Calculated properties

Q: What does PBE0-D3(BJ)//ωB97X-D3(BJ) give for the gas-phase dissociative electron attachment e⁻ + Nb(iPr)Cl4 → Nb(iPr)Cl3 + Cl⁻ (remark: not checked against measurements)?
A: The thermochemical threshold energy at 0 K is -0.38 eV.

Q: What does B2GP-PLYP-D3(BJ)//ωB97X-D3(BJ) give for the gas-phase ion-pair formation e⁻ + InMe2(NMe2) → InMe2⁻ + NMe2⁺ (rearranged) + e⁻ (remark: not checked against measurements)?
A: The thermochemical threshold energy at 0 K is 7.22 eV.

Task: estimate the B2GP-PLYP-D3(BJ)//ωB97X-D3(BJ) result for gas-phase dissociative attachment (e + TaF<sub>4</sub>(NiPr<sub>2</sub>) → NiPr<sub>2</sub>⁻ + TaF<sub>4</sub>) (remark: not checked against measurements).
Answer: thermochemical threshold energy at 0 K 3.26 eV

Task: estimate the CCSD(T)//ωB97X-D3(BJ) result for the gas-phase dissociative ionization e⁻ + SiCl2(OSiMe3) → SiCl2 + OSiMe3⁺ (rearranged) + 2 e⁻ (remark: not checked against measurements).
Answer: thermochemical threshold energy at 0 K 9.95 eV

Q: What does ωB97M-V//ωB97X-D3(BJ) give for the gas-phase dissociative ionization e⁻ + VH(NHMe)3 → VH(NHMe)2⁺ + NHMe + 2 e⁻ (remark: not checked against measurements)?
A: The thermochemical threshold energy at 0 K is 10.02 eV.

Q: What does CCSD(T)//ωB97X-D3(BJ) give for the gas-phase ion-pair dissociation e⁻ + CrOF<sub>4</sub> → CrF<sub>4</sub>⁻ + O⁺ + e⁻ (remark: not checked against measurements; a large triples correction)?
A: The thermochemical threshold energy at 0 K is 12.25 eV.

Q: What does r²SCAN-D4//ωB97X-D3(BJ) give for the gas-phase dissociative ionization e⁻ + P(NHMe)3 → P(NHMe)2⁺ + NHMe + 2 e⁻ (remark: not checked against measurements)?
A: The thermochemical threshold energy at 0 K is 8.57 eV.

Task: estimate the PBE0-D3(BJ)//ωB97X-D3(BJ) result for the gas-phase dissociative ionization e⁻ + NbO(OH)(OiPr)2 → Nb(OH)(OiPr)2⁺ + O + 2 e⁻ (remark: not checked against measurements).
Answer: thermochemical threshold energy at 0 K 13.21 eV

Task: estimate the CCSD(T)//ωB97X-D3(BJ) result for the gas-phase dissociative ionization e⁻ + Sn(allyl)2 → Sn(allyl)⁺ + allyl + 2 e⁻ (remark: not checked against measurements).
Answer: thermochemical threshold energy at 0 K 8.28 eV

Task: estimate the ωB97M-V//ωB97X-D3(BJ) result for the gas-phase ion-pair formation e⁻ + MoCl5(OSiMe3) → MoCl4(OSiMe3)⁺ + Cl⁻ + e⁻ (remark: not checked against measurements).
Answer: thermochemical threshold energy at 0 K 6.11 eV

Q: What does ωB97M-V//ωB97X-D3(BJ) give for the gas-phase dissociative electron attachment e⁻ + CoCp(NMe3) → Co(NMe3)⁻ (as loosely held pieces) + Cp (remark: not checked against measurements)?
A: The thermochemical threshold energy at 0 K is 3.29 eV.

Task: estimate the CCSD(T)//ωB97X-D3(BJ) result for the gas-phase dissociative ionization e⁻ + TaF4(SMe) → TaF3(SMe)⁺ + F + 2 e⁻ (remark: not checked against measurements).
Answer: thermochemical threshold energy at 0 K 12.95 eV

Task: estimate the B2GP-PLYP-D3(BJ)//ωB97X-D3(BJ) result for the gas-phase dissociative electron attachment e⁻ + Y(allyl)3 → Y(allyl)2⁻ + allyl (remark: not checked against measurements; a ground state's spin is unsure).
Answer: thermochemical threshold energy at 0 K 2.57 eV

Q: What does r²SCAN-D4//ωB97X-D3(BJ) give for the gas-phase ion-pair formation e⁻ + Ti(NMe2)(OH) → Ti(OH)⁻ + NMe2⁺ (rearranged) + e⁻ (remark: not checked against measurements)?
A: The thermochemical threshold energy at 0 K is 8.94 eV.

Task: estimate the CCSD(T)//ωB97X-D3(BJ) result for the gas-phase ion-pair formation e⁻ + SiPhF3 → SiPhF2⁺ + F⁻ + e⁻ (remark: not checked against measurements).
Answer: thermochemical threshold energy at 0 K 10.80 eV

Task: estimate the PBE0-D3(BJ)//ωB97X-D3(BJ) result for the gas-phase dissociative electron attachment e⁻ + Ni(allyl)(hfac) → Ni(hfac) + allyl⁻ (hfac: hexafluoroacetylacetonato) (remark: not checked against measurements).
Answer: thermochemical threshold energy at 0 K 1.98 eV

Q: What does B2GP-PLYP-D3(BJ)//ωB97X-D3(BJ) give for the gas-phase dissociative electron attachment e⁻ + MoF5(hmds) → MoF5 + hmds⁻ (hmds: bis(trimethylsilyl)amido) (remark: not checked against measurements)?
A: The thermochemical threshold energy at 0 K is 0.27 eV.

Task: estimate the r²SCAN-D4//ωB97X-D3(BJ) result for the gas-phase ion-pair formation e⁻ + YCp2(SiH3) → YCp2⁺ + SiH3⁻ + e⁻ (remark: not checked against measurements).
Answer: thermochemical threshold energy at 0 K 6.16 eV

Q: What does PBE0-D3(BJ)//ωB97X-D3(BJ) give for the gas-phase dissociative ionization e⁻ + NbF5(NMe3) → NbF4(NMe3)⁺ + F + 2 e⁻ (remark: not checked against measurements)?
A: The thermochemical threshold energy at 0 K is 12.03 eV.

Task: estimate the ωB97M-V//ωB97X-D3(BJ) result for the gas-phase dissociative ionization e⁻ + PtCp2 → PtCp⁺ + Cp + 2 e⁻ (remark: not checked against measurements; a ground state's spin is unsure).
Answer: thermochemical threshold energy at 0 K 10.43 eV

Task: estimate the r²SCAN-D4//ωB97X-D3(BJ) result for the gas-phase dissociative electron attachment e⁻ + V(NtBu)F3 → V(NtBu)F2⁻ + F (remark: not checked against measurements).
Answer: thermochemical threshold energy at 0 K 3.93 eV

Q: What does B2GP-PLYP-D3(BJ)//ωB97X-D3(BJ) give for the gas-phase dissociative ionization e⁻ + TeMe(NiPr2) → TeMe⁺ + NiPr2 + 2 e⁻ (remark: not checked against measurements)?
A: The thermochemical threshold energy at 0 K is 10.02 eV.

Q: What does ωB97M-V//ωB97X-D3(BJ) give for gas-phase dissociative attachment (e + VCl<sub>3</sub>(NiPr<sub>2</sub>) → NiPr<sub>2</sub>⁻ + VCl<sub>3</sub>) (remark: not checked against measurements)?
A: The thermochemical threshold energy at 0 K is 1.90 eV.

Q: What does PBE0-D3(BJ)//ωB97X-D3(BJ) give for the gas-phase dissociative ionization e⁻ + LaEt2(OH) → LaEt(OH) + C2H5⁺ + 2 e⁻ (remark: not checked against measurements)?
A: The thermochemical threshold energy at 0 K is 10.60 eV.

Q: What does B2GP-PLYP-D3(BJ)//ωB97X-D3(BJ) give for the gas-phase ion-pair formation e⁻ + CoCp(CO)(SMe2) → CoCp(CO)⁻ + Me2S⁺ + e⁻ (remark: not checked against measurements; the double hybrid and the other functionals disagree; a ground state's spin is unsure)?
A: The thermochemical threshold energy at 0 K is 9.82 eV.

Q: What does r²SCAN-D4//ωB97X-D3(BJ) give for the gas-phase dissociative ionization e⁻ + TeMe(NEt2) → Te(NEt2) + CH3⁺ + 2 e⁻ (remark: not checked against measurements)?
A: The thermochemical threshold energy at 0 K is 11.95 eV.

Q: What does PBE0-D3(BJ)//ωB97X-D3(BJ) give for the gas-phase ion-pair formation e⁻ + BMe2(CH2Ph) → BMe2⁺ + CH2Ph⁻ + e⁻ (remark: not checked against measurements)?
A: The thermochemical threshold energy at 0 K is 9.01 eV.

Task: estimate the ωB97M-V//ωB97X-D3(BJ) result for the gas-phase dissociative electron attachment e⁻ + La(NH2)(NMe2)2 → La(NH2)(NMe2) + NMe2⁻ (remark: not checked against measurements).
Answer: thermochemical threshold energy at 0 K 3.05 eV

Q: What does ωB97M-V//ωB97X-D3(BJ) give for the gas-phase dissociative ionization e⁻ + LaH(NEtMe)2 → La(NEtMe)2⁺ (rearranged) + H + 2 e⁻ (remark: not checked against measurements)?
A: The thermochemical threshold energy at 0 K is 7.41 eV.

Task: estimate the r²SCAN-D4//ωB97X-D3(BJ) result for the gas-phase dissociative ionization e⁻ + Pt(CO)2(NCMe) → Pt(CO)2 + MeCN⁺ + 2 e⁻ (NCMe: acetonitrile) (remark: not checked against measurements).
Answer: thermochemical threshold energy at 0 K 12.32 eV

Q: What does ωB97M-V//ωB97X-D3(BJ) give for the gas-phase dissociative ionization e⁻ + Zr(NMe2)3(SMe) → Zr(NMe2)3⁺ + SMe + 2 e⁻ (remark: not checked against measurements)?
A: The thermochemical threshold energy at 0 K is 9.02 eV.

Q: What does ωB97M-V//ωB97X-D3(BJ) give for the gas-phase ion-pair formation e⁻ + Zr(NHtBu)(OMe)3 → Zr(OMe)3⁻ + NHtBu⁺ (rearranged) + e⁻ (remark: not checked against measurements)?
A: The thermochemical threshold energy at 0 K is 8.67 eV.